Al3RhWTi (Amm2, orthorhombic) by HSE06 hybrid DFT → density of states within about 0.2 eV of the Fermi energy 0.333 states/eV per atom